Simulation summary

At the r²SCAN+rVV10 level, initially bare NbN(100), after replacing 10.3 N per nm² by O (0.78 nm² cell) (remark: a rebuilt layer, which a real surface needn't reach; from a provisional projection) shows an average ICOHP of the O-Nb bonds for added O coordinated to 4 Nb of -3.26 eV and an ICOBI-derived mean bond order of O–Nb bonds formed by added O having 4 Nb in the first coordination shell of 0.42.